With ωB97X-D3(BJ), we obtain for Ti(CH3)Cl3 + CH3 → Ti(CH3)Cl2 + CH3Cl (abstraction, gas phase) a Hirshfeld charge on the Ti in the first product of 0.52 e, a C-Cl distance (new bond in the second product) of 1.77 Å, a C-Cl Mayer bond order (new bond in the second product) of 0.97 and a Hirshfeld charge on the C in the second product of -0.08 e.